Simulation summary

compound & space group & system & functional & result \\
\hline
LiSr3AlSb2Se2 & R3m & - & r2SCAN+rVV10 & density 4.46 g/cm^3; E$_{compound}$ − E$_{competing}$ phases 39 meV/atom; atomization energy per atom 3.94 eV per atom \\
CaYPt$_2$ & P4/mmm, #123 & - & r2SCAN & density 10.19 g/cm^3; E$_{compound}$ − E$_{competing}$ phases 27 meV/atom; atomization energy per atom 5.54 eV per atom; Fermi-level density of states 0.40 per eV per atom \\
Zr$_6$TaIn$_3$C$_6$Bi$_2$ & P$\bar{3}$m1, #164 & - & r2SCAN+rVV10 & density 8.13 g/cm^3; Fermi-level density of states 0.271 per eV per atom \\
ZrPdSb & Pnma, #62 & - & r2SCAN & density 8.97 g/cm^3; E$_{compound}$ − E$_{competing}$ phases 29 meV/atom; atomization energy per atom 4.92 eV per atom; Fermi-level density of states 0.41 per eV per atom \\
Pb2Ru2O7 & Fd-3m & - & r2SCAN & density 8.77 g/cm^3; atomization energy per atom 4.65 eV per atom; Fermi-level density of states 0.48 per eV per atom \\
HgMoO$_4$ & C2/c, #15 & - & r2SCAN+D4 & density 7.35 g/cm^3; E$_{compound}$ − E$_{competing}$ phases -66 meV/atom \\
ReTeS & F$\bar{4}$3m, #216 & - & r2SCAN & density 8.83 g/cm^3; E$_{compound}$ − E$_{competing}$ phases -12 meV/atom; atomization energy per atom 4.64 eV per atom \\
K$_3$Ir$_5$In$_2$Sn$_8$ & P$\bar{3}$m1, #164 & spin polarisation off & r2SCAN+rVV10 & density 7.34 g/cm^3; atomization energy per atom 4.34 eV per atom; Fermi-level density of states 0.541 per eV per atom \\